Within AM05, BHfRh3 (#221) is found to have an atomic volume of 13.5 Å³ per atom. H2HfTe (#160) was studied in PET-OMAD-S (machine-learned potential), where its atomic volume equals 13.2 Å³ per atom.